First-principles data

With r2SCAN+rVV10, we obtain for antipolar orthorhombic Pbca Hf₀.₂₅Zr₀.₇₅O₂ with a magnesium cation fraction of 6.25% and a compensating oxygen-vacancy concentration of 3.12% of O sites (stress-free, one quasi-random Zr23Hf7Mg2O62 cell) an effective coordination number of Mg of 5.6, a mean bond length of Mg of 2.117 Å, an effective coordination number of Zr of 6.7, a mean bond length of Zr of 2.143 Å, an effective coordination number of Hf of 6.7 and a mean bond length of Hf of 2.122 Å.